First-principles data

Formula & Space group & System & Theory & Remark & Atomic volume [Å³/atom] \\
\hline
In3Al4P4As3 & R3m & - & PET-MAD-S 1.6 (machine-learned potential) & - & 23.7 \\
Sn3Zn2Te5 & R-3m, rhombohedral & at 2 GPa & PET-MAD-S 1.6 (machine-learned potential) & - & 27.4 \\
Ag2Al2S3Te & C2 & -0.8% uniaxial strain along [001] & DFT (PBEsol) & - & 22.7 \\
ordered Ga0.4Al0.6P & Cm, monoclinic & - & HSE06 hybrid DFT & - & 20.4 \\
ordered Ga0.375Al0.625P0.125As0.875 & R3m, rhombohedral & at 1.5 GPa & r2SCAN meta-GGA & - & 22.1 \\
MnAl & Pm-3m, cubic & uniaxial [111] strain of -1.5% & r2SCAN meta-GGA & doubtful & 13.7 \\
Zr6ZnBi2 & P-62m & - & WC & - & 22.1 \\
MgTi3Pt4 & R-3m, rhombohedral & - & r2SCAN meta-GGA & - & 16.1 \\
Ag3Al5 & Cm, monoclinic & - & r2SCAN meta-GGA & - & 16.3 \\
Cu2InAlO4 & P2/m & +1% biaxial strain in the (100) plane & r2SCAN meta-GGA & - & 11.9 \\
YCO & C2/m, monoclinic & - & MACE-MPA-0 (machine-learned potential) & - & 14.6 \\
NaSeO4 & P-1, triclinic & - & HSE06 hybrid DFT & - & 14.6 \\
Ti2TaAlIr4Pt8 & Fmm2, orthorhombic & - & r2SCAN meta-GGA & - & 14.9 \\
Sc2GeCl2 & R-3m, rhombohedral & - & r2SCAN+D3(BJ) & - & 22.3 \\
VPtAl & P6_3/mmc, hexagonal & FM spin arrangement & DFT-LDA & - & 13.8 \\
C3I3N3 & R-3c & at 1.5 GPa & DFT-LDA & - & 17.9 \\